DFT results

Within r²SCAN, GaCu₃ in Fm-3m is found to have a density of states within about 0.2 eV of the Fermi level of 0.256 states/eV per atom, a mean Fermi velocity of 12.27 10⁵ m/s, a shear modulus (Hill average) of 34.05 GPa, a Young's modulus (Hill average) of 94.86 GPa, an elastic constant C11 of 151.2 GPa and an elastic constant C12 of 146.0 GPa. Within GGA-PBEsol, CuPdHf in I4mm ((110) biaxial strain, ε_∥ = -1.5%, ε_⊥ = 0) is found to have a density of states within about 0.2 eV of the Fermi level of 0.392 states/eV per atom, a mean Fermi velocity of 4.971 10⁵ m/s, an energy relative to the unstrained cell of 9.898 meV/atom and a mean in-plane stress, positive in tension of -7.050 GPa. PbSiC₂ in Pmm2 (pressurized to 2 GPa) was studied in r²SCAN, where its density of states within about 0.2 eV of the Fermi level equals 0.306 states/eV per atom. Hf2NbAl in Cmcm (-2% uniaxial strain along [001]) was studied in r²SCAN+SOC, where its density of states within about 0.2 eV of the Fermi level equals 0.774 states/eV per atom.